Computed values

monoclinic ZrO₂ in P2₁/c, nearest-neighbor Va_O–Cl_O pair, q = 0, S = 1/2, 3-fold and 3-fold coordinated O sites with mean Zr–O distances of 2.09 and 2.09 Å, approximate C1 symmetry by DD-PBE0 on HSE06 geometries => N↑ − N↓ summed over all Cl atoms 0.03 electrons, N↑ − N↓ summed over all O atoms 0.26 electrons, N↑ − N↓ summed over all Zr atoms 0.71 electrons